Cu$_{2}$HgGeS$_{2}$Se$_{2}$ [Fmm2, No. 42], (110)-oriented surface, slab thickness = 11.2 Å / HSE12 / electron affinity: 5.49 eV
MnNiS$_{4}$, P at the S position (next to 1 Mn and 2 Ni) in a sheet, 1 out of 24 / HSE (remark: doubtful) / electron affinity: 5.46 eV